| Formula | Space group | System | Method | Remark | Result |
|---|---|---|---|---|---|
| SnTi3O8 | P-4 | - | SevenNet-0 (machine-learned potential) | - | formation enthalpy -2.64 eV per atom |
| Ni3Ag3Sn2 | Pm | - | r2SCAN | doubtful: it includes the strain energy of another functional's geometry | formation enthalpy 0.21 eV per atom |
| NbW3S3Se5 | Pm | - | GFN1-xTB (tight binding) | - | cell volume per atom 17.8 Å³ per atom |
| Sn4S7Se | R3m | -1.6% biaxial strain in the (10-10) plane | LDA | - | CBM effective mass 0.36 mₑ |
| delafossite PdCoO2 | - | -1% biaxial strain in the (0001) plane | PET-OMAD-S (machine-learned potential) | - | energy relative to the unstrained structure 2.373 meV per atom; average in-plane normal stress (+ tensile, − compressive) -3.836 GPa |
| NaP | P4/mmm | - | PW91 | doubtful | average electron speed at the Fermi level 11.48 10⁵ m/s |
| GaB5N4P2 | Amm2 | - | PBE+D3(BJ) | - | CBM effective mass 0.26 mₑ |
| Mg4ZrN4 | P-43m | - | PBE | - | calculated min. direct gap 2.792 eV |
| Na2TaNbO6 | P4/mmm | -1.5% uniaxial strain along [100] | PBEsol | - | lattice constant c 7.909 angstrom; crystallographic density Dx 5.681 g cm⁻³; mean distance to the closest neighbouring atom 2.119 angstrom; shortest Nb–neighbor distance in the first coordination shell 1.943 angstrom; maximum first-shell bond length around niobium 1.977 angstrom; mean transverse strain ε_trans 0.213 % |
| NaAuO2 | C2/m | - | PBE | - | crystallographic density Dx 7.384 g cm⁻³; cell length a 6.827 angstrom; lattice constant c 6.238 angstrom; angle β between the conventional lattice vectors a and c 119.3 ° |
| monoclinic GaAlO3 | C2/m | +0.8% uniaxial strain along [100] | PBEsol | - | cell length a 12.20 angstrom; lattice constant b 2.990 angstrom; lattice constant c 5.700 angstrom; crystallographic density Dx 4.753 g cm⁻³; mean distance to the closest neighbouring atom 1.807 angstrom; shortest O–neighbor distance in the first coordination shell 1.765 angstrom |
| rock-salt LaAs | - | -3.6% biaxial strain in the (001) plane, other dimensions held | PBE+D3(BJ) | without LO-TO splitting | highest optical phonon frequency at Γ 178 cm-1 |
| NbMoGe2Si2 | Pm | -0.75% biaxial strain in the (001) plane | r2SCAN | - | cell length a 6.253 angstrom; lattice constant b 3.365 angstrom; lattice constant c 8.747 angstrom; crystallographic density Dx 7.043 g cm⁻³; mean distance to the closest neighbouring atom 2.548 angstrom; shortest Mo–neighbor distance in the first coordination shell 2.553 angstrom |
| CsCl-type NiAl | - | on the lattice of RuAl | PBE | - | mean distance to the closest neighbouring atom 2.601 angstrom; average nearest-neighbor distance at the 8-coordinate Ni site 2.601 angstrom |
| In2Al3NP4 | Cm | -2% biaxial strain in the (010) plane | MACE-MPA-0 (machine-learned potential) | - | energy relative to the unstrained structure 9.142 meV per atom; average in-plane normal stress (+ tensile, − compressive) -3.693 GPa |
| δ′-LiAl3 | Pm-3m | - | PBE | - | cell volume per atom 16.4 Å³ per atom |